DFT results

When the reaction Si-C + NH3 → Si-NH2 + H-C of one molecule with one Si-C bond in amorphous Si<sub>40</sub>C<sub>44</sub>H<sub>60</sub> (SiC:H, [H] = 42 at.%) (at one 1.88 Å bond picked as typical, with the attacked Si bonded to 4 C, and the leaving C to 2 H and 2 Si at angles of 107°, 108° and 111° to the bond) is calculated with r²SCAN+rVV10 (remark: this method missed its lab check on reaction energies; the glass is a bond-switching model), the free energy of reaction (each gas at 1 bar, 25 °C) is 1.84 eV, the free energy of reaction (each gas at 1 bar, 400 °C) is 2.47 eV and the free energy of reaction (each gas at 1 bar, 900 °C) is 3.28 eV.

We ran r²SCAN+rVV10 on the reaction Si-H + HF → Si-F + H2 of one molecule with one Si-H bond in hydrogenated amorphous silicon carbonitride (SiCN:H) with 39% H (modelled as Si36N22C28H54) (at one 1.5 Å bond picked as typical, with the attacked Si bonded to 1 H, 1 N and 2 C, and the leaving H to 1 Si) (remark: this method missed its lab check on reaction energies; the glass is a bond-switching model) and found that its free energy of reaction (each gas at 1 bar, with the by-product removed to the gas, 25 °C) is -1.62 eV, its free energy of reaction (each gas at 1 bar, with the by-product removed to the gas, 400 °C) is -1.54 eV and its free energy of reaction (each gas at 1 bar, with the by-product removed to the gas, 900 °C) is -1.46 eV.

We ran r²SCAN+rVV10 on the reaction Al-O + H2O → Al-OH + H-O of one molecule with one Al-O bond in amorphous-phase Al<sub>2</sub>O<sub>3</sub> (at one 1.95 Å bond picked as typical, with the attacked Al bonded to 5 O, and the leaving O to 3 Al at angles of 98° and 121° to the bond) (remark: this method missed its lab check on reaction energies; a learned potential made the glass; other bonds change too; the search is unsure in glasses with a metal; includes a lasting rearrangement of the glass) and found that its free energy of reaction (each gas at 1 bar, 25 °C) is 1.45 eV, its free energy of reaction (each gas at 1 bar, 400 °C) is 2.13 eV and its free energy of reaction (each gas at 1 bar, 900 °C) is 3.01 eV.

When the reaction Si-O + HF → Si-F + H-O of one molecule with one Si-O bond in organosilicate glass (SiCOH) with 25% of the bridging O atoms replaced by CH<sub>2</sub> (Si<sub>32</sub>C<sub>16</sub>O<sub>48</sub>H<sub>32</sub> supercell) (at one 1.63 Å bond picked as typical, with the attacked Si bonded to 4 O, and the leaving O to 2 Si at an angle of 144° to the bond) is calculated with r²SCAN+rVV10 (remark: this method missed its lab check on reaction energies; the glass is a bond-switching model), the free energy of reaction (each gas at 1 bar, 25 °C) is 1.02 eV, the free energy of reaction (each gas at 1 bar, 400 °C) is 1.59 eV and the free energy of reaction (each gas at 1 bar, 900 °C) is 2.32 eV.

We ran r²SCAN+rVV10 on the reaction Si-O + NH3 → Si-NH2 + H-O of one molecule with one Si-O bond in a-SiO_x with x = 1.75 (simulation cell: Si<sub>40</sub>O<sub>70</sub>) (at one 1.63 Å bond picked for a low product, with the attacked Si bonded to 4 O, and the leaving O to 2 Si at an angle of 139° to the bond) (remark: this method missed its lab check on reaction energies; the glass is a bond-switching model) and found that its free energy of reaction (each gas at 1 bar, 25 °C) is 0.29 eV, its free energy of reaction (each gas at 1 bar, 400 °C) is 0.89 eV and its free energy of reaction (each gas at 1 bar, 900 °C) is 1.64 eV.

We ran r²SCAN+rVV10 on the reaction Si-CH3 + H2O → Si-OH + CH4 of one molecule with one Si-CH3 bond in carbon-doped oxide (SiCOH) with two CH3 for every three Si (amorphous Si<sub>27</sub>C<sub>18</sub>O<sub>45</sub>H<sub>54</sub> model) (at one 1.84 Å bond picked as typical, with the attacked Si bonded to 3 O and 1 C, and the leaving C to 3 H and 1 Si at angles of 110°, 111° and 111° to the bond) (remark: this method missed its lab check on reaction energies; the glass is a bond-switching model) and found that its free energy of reaction (each gas at 1 bar, with the by-product removed to the gas, 25 °C) is -1.07 eV, its free energy of reaction (each gas at 1 bar, with the by-product removed to the gas, 400 °C) is -0.99 eV and its free energy of reaction (each gas at 1 bar, with the by-product removed to the gas, 900 °C) is -0.86 eV.

When the reaction Si-N + H2O → Si-OH + H-N of one molecule with one Si-N bond in amorphous hydrogenated silicon nitride (SiN:H) with 20 atomic percent hydrogen (simulation cell Si<sub>44</sub>N<sub>62</sub>H<sub>26</sub>) (at one 1.74 Å bond picked for a low transition state, with the attacked Si bonded to 4 N, and the leaving N to 1 H and 2 Si at angles of 115° and 124° to the bond) is calculated with r²SCAN+rVV10 (remark: this method missed its lab check on reaction energies; the glass is a bond-switching model; the attacked bond doesn't fully break), the free energy of reaction (each gas at 1 bar, 25 °C) is -0.28 eV, the free energy of reaction (each gas at 1 bar, 400 °C) is 0.36 eV and the free energy of reaction (each gas at 1 bar, 900 °C) is 1.18 eV.

We ran r²SCAN+rVV10 on the reaction Si-O + H2O → Si-OH + H-O of one molecule with one Si-O bond in amorphous-phase Al<sub>2</sub>SiO<sub>5</sub> (at one 1.66 Å bond picked as typical, with the attacked Si bonded to 4 O, and the leaving O to 1 Si and 2 Al at angles of 106° and 116° to the bond) (remark: this method missed its lab check on reaction energies; a learned potential made the glass; other bonds change too; the search is unsure in glasses with a metal; the attacked bond doesn't fully break) and found that its free energy of reaction (each gas at 1 bar, 25 °C) is 1.45 eV, its free energy of reaction (each gas at 1 bar, 400 °C) is 2.09 eV and its free energy of reaction (each gas at 1 bar, 900 °C) is 2.91 eV.

When the reaction Si-H + HF → Si-F + H2 of one molecule with one Si-H bond in hydrogenated amorphous silicon carbonitride (SiCN:H) with 21% H (modelled as Si46N32C26H28) (at one 1.49 Å bond picked for a low transition state, with the attacked Si bonded to 1 H, 1 N and 2 C, and the leaving H to 1 Si) is calculated with r²SCAN+rVV10 (remark: this method missed its lab check on reaction energies; the glass is a bond-switching model; other bonds change too; this glass's gap and easiest reactions may be those of defects), the free energy of reaction (each gas at 1 bar, with the by-product removed to the gas, 25 °C) is -1.68 eV, the free energy of reaction (each gas at 1 bar, with the by-product removed to the gas, 400 °C) is -1.60 eV and the free energy of reaction (each gas at 1 bar, with the by-product removed to the gas, 900 °C) is -1.53 eV.

When the reaction Si-F + NH3 → Si-NH2 + HF of one molecule with one Si-F bond in fluorosilicate glass (SiOF) with 7% F (modelled as Si36F8O68) (at one 1.58 Å bond picked as typical, with the attacked Si bonded to F at 1.58, O at 1.60, O at 1.62 and O at 1.62 Å, and the leaving F to 1 Si) is calculated with r²SCAN+rVV10 (remark: this method missed its lab check on reaction energies; the glass is a bond-switching model), the free energy of reaction (each gas at 1 bar, with the by-product removed to the gas, 25 °C) is 0.77 eV, the free energy of reaction (each gas at 1 bar, with the by-product removed to the gas, 400 °C) is 0.74 eV and the free energy of reaction (each gas at 1 bar, with the by-product removed to the gas, 900 °C) is 0.67 eV.

We ran r²SCAN+rVV10 on the reaction La-O + H2O → La-OH + H-O of one molecule with one La-O bond in amorphous LaAlO3 (at one 2.5 Å bond picked as typical, with the attacked La bonded to 8 O, and the leaving O to 1 Al and 3 La at angles of 92°, 98° and 104° to the bond) (remark: this method missed its lab check on reaction energies; a learned potential made the glass; other bonds change too; the search is unsure in glasses with a metal; the attacked bond doesn't fully break) and found that its free energy of reaction (each gas at 1 bar, 25 °C) is 0.20 eV, its free energy of reaction (each gas at 1 bar, 400 °C) is 0.82 eV and its free energy of reaction (each gas at 1 bar, 900 °C) is 1.60 eV.

When the reaction B-N + NH3 → B-NH2 + H-N of one molecule with one B-N bond in sp²-bonded a-BN (at one 1.46 Å bond picked as typical, with the attacked B bonded to 3 N, and the leaving N to 3 B at angles of 106° and 128° to the bond) is calculated with r²SCAN+rVV10 (remark: this method missed its lab check on reaction energies; the glass is a bond-switching model; other bonds change too), the free energy of reaction (each gas at 1 bar, 25 °C) is 0.78 eV, the free energy of reaction (each gas at 1 bar, 400 °C) is 1.43 eV and the free energy of reaction (each gas at 1 bar, 900 °C) is 2.26 eV.